DFT results

r2SCAN+U predicts that orthorhombic Cu₂NiO₃ (Pmmn, orthorhombic) (at 300 K) has an upper cut-off frequency enclosing 50% of the integrated spectral thermal conductivity κ(ω) for 100 nm grains of 113 cm-1 and an upper cut-off frequency enclosing 90% of the integrated spectral thermal conductivity κ(ω) for 100 nm grains of 262 cm-1. r2SCAN+rVV10 gives rhombohedral GaSiTe (R3̄m, rhombohedral) (at 600 K) an upper cut-off frequency enclosing 50% of the integrated spectral thermal conductivity κ(ω) for 100 nm grains of 67 cm-1 and an upper cut-off frequency enclosing 90% of the integrated spectral thermal conductivity κ(ω) for 100 nm grains of 177 cm-1. DFT (r2SCAN) gives monoclinic K₂ZrGe₂O₇ (C2/c, monoclinic) (at 300 K) an upper cut-off frequency enclosing 50% of the integrated spectral thermal conductivity κ(ω) for 100 nm grains of 72 cm-1 and an upper cut-off frequency enclosing 90% of the integrated spectral thermal conductivity κ(ω) for 100 nm grains of 285 cm-1. r2SCAN+rVV10 predicts that cubic Ba₄SiP₄ (P4̄3n, cubic) (at 300 K) has an upper cut-off frequency enclosing 50% of the integrated spectral thermal conductivity κ(ω) for 100 nm grains of 34 cm-1 and an upper cut-off frequency enclosing 90% of the integrated spectral thermal conductivity κ(ω) for 100 nm grains of 57 cm-1.